Calculated properties

SiHCl3 adsorbed on Si-terminated Mo3Si(110) precovered with 3.0 CO per nm², 1.35 nm² cell
functional: rev-vdW-DF2
net Bader charge on the adsorbate: 0.00 e
work function change on adsorption: -0.22 eV
highest harmonic wavenumber of the adsorbate: 2083 cm-1

BCl3 adsorbed on GaN(0001), with three F for every four top Ga atoms, coverage 0.95 per nm², intact
functional: r²SCAN+rVV10
remark: the slab has an unscreened polarization field; a bond of the surface opens
net Bader charge on the adsorbate: 0.29 e
vacuum level shift on adsorption: -0.47 eV

Ru(EtCp)2 adsorbed on Ru(10-15) precovered with 5.9 O per nm², surface cell area 1.69 nm²
functional: rev-vdW-DF2
remark: the layer rearranges into a higher form than its reference, and a lower one may exist; an adsorbate's ring lies on the surface, and has nearly left its metal; an adsorbed state may be short-lived; the search may have missed a lower arrangement of the layer
net Bader charge on the adsorbate: 0.22 e
work function change on adsorption: -1.41 eV
highest harmonic wavenumber of the adsorbate: 3156 cm-1

Co(acac)2 adsorbed on Co/Si-terminated CoSi(100) precovered with 3.8 I per nm², 1.56 nm² cell, acac: acetylacetonate
functional: rev-vdW-DF2
remark: a pose with a barely broken bond is lower; an adsorbed state may be short-lived; the search may have missed a lower arrangement of the layer
net Bader charge on the adsorbate: -0.21 e
work function change on adsorption: -0.85 eV
highest harmonic wavenumber of the adsorbate: 3116 cm-1